Calculated properties

According to r2SCAN+rVV10, rhombohedral Tl2Ba2O3 (R-3m) has a bulk modulus of 44 GPa. At the r²SCAN level, Sc3Ti4MoN8 (R-3m) shows a shear modulus of 182 GPa and a Young's modulus of 444 GPa. According to r²SCAN, orthorhombic Li2Ni2B (Immm) has a volume of 11.3 Å³/atom. At the r2SCAN, from the Fermi surface level, orthorhombic HfFeAl (Cmcm) shows a mean plasma frequency of 2.99 eV.